CsW3Br3Cl4 (space group P-31c), at 300 K
functional: r2SCAN+U+rVV10
lattice thermal conductivity along the a axis within a single 100 nm grain: 0.28 W/(m K)
κ_L along b in a single 100 nm grain: 0.28 W/(m K)
κ_L along c in a single 100 nm grain: 0.25 W/(m K)

Ca2Cu2HfS5 (space group C2/m), at 300 K
functional: r²SCAN
lattice thermal conductivity along the a axis within a single 100 nm grain: 0.96 W/(m K)
κ_L along b in a single 100 nm grain: 2.3 W/(m K)
κ_L along c in a single 100 nm grain: 0.90 W/(m K)